K4Cl3Br in Pmmm by HSE06@PBE => calculated E_g^dir 6.019 eV